Simulation summary

compound & symmetry & system & theory & remark & result \\
\hline
Mo2S2SeTe & - & iodine on the sulfur site (site 1 of 2) in a sheet, 1 in 12 & DFT-HSE06 & doubtful: the k-mesh, or the interpolation on it, may be too coarse & work function 3.82 eV \\
orthorhombic N4Sc3Ti & Cmmm, No. 65 & - & DFT (LDA) & - & density of states within about 0.4 eV of the Fermi level 0.193 states/eV per atom \\
tetragonal Co2FeNi2(110) surface & I4mm, No. 107 & 7.0 Å film & DFT-r2SCAN & - & magnetic moment 1.64 μB/atom \\
MgLa2Si2 & P4/mbm & neutral La vacancy, 30-atom cell, from the pure elements & PET-MAD-S 1.6 (machine-learned potential) & - & formation energy 3.48 eV \\